BCl3 on B-precovered Mo(321) (23.4 B/nm²) (slab cell with a surface area of 1.11 nm²) was studied in rev-vdW-DF2 (remark: the surface itself rearranges; the layer rearranges into a lower form than its reference; an adsorbed state may be short-lived; the layer has a lower arrangement that the search missed), where its nearest-neighbor distance from adsorbate B to surface B equals 1.81 Å, its closest B(ads)–Mo(surf) contact equals 2.42 Å, its closest Cl(ads)–Mo(surf) contact equals 2.51 Å and its maximum Cl–B bond distance in the adsorbate equals 1.97 Å.